{"formula": "zinc blende ZnO with Sn on 2.08% of the cation sites and compensating vacancies on 2.08% of the cation sites", "case": "stress-free, one quasi-random Zn46SnO48 cell", "xc": "r2SCAN+rVV10", "mean Bader charge on Zn atoms [e]": 1.28, "mean Bader charge on Sn atoms [e]": 2.36, "mean Bader charge on O atoms [e]": -1.28}
{"formula": "Al-doped rocksalt Zn0.67Mg0.33O with Al on 4.17% of cation sites and charge-compensating cation vacancies on 2.08%", "case": "unstressed, disorder represented by a single Zn29Mg16Al2O48 quasirandom cell", "xc": "r2SCAN+rVV10", "mean Bader charge on Zn atoms [e]": 1.33, "mean Bader charge on Mg atoms [e]": 1.75, "mean Bader charge on Al atoms [e]": 2.58, "mean Bader charge on O atoms [e]": -1.49}
{"formula": "wz-ZnO with a cation-site Co concentration of 16.7%", "case": "unstressed, disorder represented by a single Zn40Co8O48 quasirandom cell", "xc": "r2SCAN+rVV10", "mean Bader charge on Zn atoms [e]": 1.29, "mean Bader charge on Co atoms [e]": 1.28, "mean Bader charge on O atoms [e]": -1.29}